When Pm-3m Ti3AlN(110) on Pm-3n Mo3Ga(110), fit 2 is calculated with r2SCAN+rVV10, the W_sep is 4.82 J/m2, the shortest interatomic distance across the interface is 2.45 angstrom and the work function difference (Ti3AlN minus Mo3Ga) is -0.495 eV.
When orthorhombic SrHfO3(010)/cubic SrS(100) is calculated with r2SCAN+rVV10, the W_sep is 1.85 J/m2, the shortest interatomic distance across the interface is 2.56 angstrom and the dipole-induced potential shift at the interface is -0.172 eV.